Within DFT (PBEsol), calcium at the silicon position in beta-silicon carbide (charge +1, 3 unpaired electrons) (remark: from a small supercell, whose images affect the defect strongly) is found to have a distance from Ca to C (the 4 nearest C) of 2.25 Å and a stretching force constant between Ca and C (the 4 nearest C) of 7.1 eV/Å².